Sc-Hf-Ru compound ScHfRu (Amm2, no. 38)
functional: r2SCAN
perceptual lightness L*: 77
CIELAB red-green coordinate a*: 3
CIELAB yellow-blue coordinate b*: 3
metric chroma C*ab: 4

MgPdSn2 (P21/m)
functional: r2SCAN
perceptual lightness L*: 84
CIELAB red-green coordinate a*: 1
CIELAB yellow-blue coordinate b*: 0.00
metric chroma C*ab: 1

Ca-Rh-Cu-Ga compound Ca2RhCu3Ga4 (P-4m2, no. 115)
functional: r2SCAN
perceptual lightness L*: 86
CIELAB red-green coordinate a*: 2
CIELAB yellow-blue coordinate b*: 7
metric chroma C*ab: 8

Heusler Rh2MnPb
functional: r2SCAN
perceptual lightness L*: 74
CIELAB red-green coordinate a*: 2
CIELAB yellow-blue coordinate b*: 4
metric chroma C*ab: 4

Nb6O13 (C2/m)
functional: r2SCAN
perceptual lightness L*: 51
CIELAB red-green coordinate a*: 14
CIELAB yellow-blue coordinate b*: 16
metric chroma C*ab: 21

lanthanum platinum aluminum germanide (La2Pt3Al4Ge) (P-4m2, no. 115)
functional: r2SCAN
perceptual lightness L*: 77
CIELAB red-green coordinate a*: 4
CIELAB yellow-blue coordinate b*: 1
metric chroma C*ab: 4

Ca-Pd-Ag compound CaPd2Ag3 (P6/mmm, no. 191)
functional: r2SCAN
perceptual lightness L*: 76
CIELAB red-green coordinate a*: 2
CIELAB yellow-blue coordinate b*: 10
metric chroma C*ab: 10

Sc-Ti-Ni compound Sc2TiNi2 (P4/mbm, no. 127)
functional: r2SCAN
perceptual lightness L*: 78
CIELAB red-green coordinate a*: 0.00
CIELAB yellow-blue coordinate b*: 0.00
metric chroma C*ab: 1

barium palladium antimonide (BaPd2Sb2) (I4/mmm, no. 139)
functional: r²SCAN+rVV10
perceptual lightness L*: 70
CIELAB red-green coordinate a*: 2
CIELAB yellow-blue coordinate b*: 4
metric chroma C*ab: 5

Ba-Ga-Al compound Ba3Ga4Al2 (C2/m, no. 12)
functional: r2SCAN
perceptual lightness L*: 74
CIELAB red-green coordinate a*: 1
CIELAB yellow-blue coordinate b*: -4
metric chroma C*ab: 5

Zr4Te5Se (C2/m)
functional: r²SCAN+rVV10
perceptual lightness L*: 74
CIELAB red-green coordinate a*: 0.00
CIELAB yellow-blue coordinate b*: 19
metric chroma C*ab: 19

calcium palladium platinum germanide (Ca2PdPtGe4) (Amm2, no. 38)
functional: r2SCAN
perceptual lightness L*: 73
CIELAB red-green coordinate a*: -1
CIELAB yellow-blue coordinate b*: 0.00
metric chroma C*ab: 1

U-Rh-In compound URh6In (P4/mmm, no. 123)
functional: r2SCAN
perceptual lightness L*: 83
CIELAB red-green coordinate a*: 1
CIELAB yellow-blue coordinate b*: -1
metric chroma C*ab: 1

scandium ruthenium rhodium antimonide (ScRuRhSb) (F-43m, no. 216)
functional: r2SCAN
perceptual lightness L*: 75
CIELAB red-green coordinate a*: 0.00
CIELAB yellow-blue coordinate b*: 1
metric chroma C*ab: 1

scandium niobium sulfide (ScNbS4) (C2/m, no. 12)
functional: r²SCAN+rVV10
perceptual lightness L*: 69
CIELAB red-green coordinate a*: 0.00
CIELAB yellow-blue coordinate b*: 7
metric chroma C*ab: 7

La-Rh-Al compound LaRh2Al9 (I4_1/amd, no. 141)
functional: r2SCAN
perceptual lightness L*: 81
CIELAB red-green coordinate a*: 0.00
CIELAB yellow-blue coordinate b*: -1
metric chroma C*ab: 1

Ir5Al6 (Immm)
functional: r2SCAN
perceptual lightness L*: 78
CIELAB red-green coordinate a*: -6
CIELAB yellow-blue coordinate b*: 7
metric chroma C*ab: 10

calcium palladium indium germanide (Ca3Pd2In3Ge) (P-62m, no. 189)
functional: r2SCAN
perceptual lightness L*: 80
CIELAB red-green coordinate a*: -4
CIELAB yellow-blue coordinate b*: -1
metric chroma C*ab: 4

strontium yttrium silicide (SrYSi3) (Cmcm, no. 63)
functional: r2SCAN
perceptual lightness L*: 67
CIELAB red-green coordinate a*: 11
CIELAB yellow-blue coordinate b*: -1
metric chroma C*ab: 11

UB2 (P6/mmm)
functional: r2SCAN
perceptual lightness L*: 83
CIELAB red-green coordinate a*: -2
CIELAB yellow-blue coordinate b*: 5
metric chroma C*ab: 6

titanium platinum carbide (Ti2PtC) (R-3m, no. 166)
functional: r2SCAN
perceptual lightness L*: 72
CIELAB red-green coordinate a*: -2
CIELAB yellow-blue coordinate b*: -5
metric chroma C*ab: 5

scandium hafnium indium carbide (ScHf2InC) (P4/mmm, no. 123)
functional: r2SCAN
perceptual lightness L*: 75
CIELAB red-green coordinate a*: -2
CIELAB yellow-blue coordinate b*: -6
metric chroma C*ab: 7

lithium platinum arsenide (Li3Pt2As) (I4_1/amd, no. 141)
functional: r2SCAN
perceptual lightness L*: 78
CIELAB red-green coordinate a*: -1
CIELAB yellow-blue coordinate b*: -1
metric chroma C*ab: 2

magnesium ruthenium boride (Mg2Ru5B4) (Pbam, no. 55)
functional: r2SCAN
perceptual lightness L*: 75
CIELAB red-green coordinate a*: 2
CIELAB yellow-blue coordinate b*: 1
metric chroma C*ab: 2